DFT results

| formula | system | theory | remark | result |
|---|---|---|---|---|
| O impurity at the bcc-Mo Σ11(332)[1-10] STGB | 1 solute atom per 0.93 nm² | r2SCAN meta-GGA | not checked against measurements | free-surface segregation energy from an interstitial site in bulk Mo (negative if bound) (solute at its most stable site on either fracture surface) -3.81 eV |
| hydrogen at the coincidence-lattice interface of molybdenum (110) with the nitrogen-terminated (0001) face of WC-type TaN | interfacial solute density of one atom per 1.05 nm², 15:14 surface cells in coincidence at 0.4°, TaN side strained by 1.4% and -0.7% | r2SCAN meta-GGA | not checked against measurements; an idealized interface, with no sites tried inside the TaN; the fracture surfaces are metastable | free-surface segregation energy from an interstitial site in bulk Mo (negative if bound) (solute on the TaN fracture surface) -1.88 eV |